First-principles data

[WC] tetragonal RuTa, +0.75% [001] uniaxial strain: N(E) within ~0.2 eV of E_F = 1.012 states/eV per atom, average band velocity magnitude at E_F = 4.854 10⁵ m/s
[HSE06] Bi₂SnAgTe₄ [P2/m, no. 10]: N(E) within ~0.2 eV of E_F = 0.494 states/eV per atom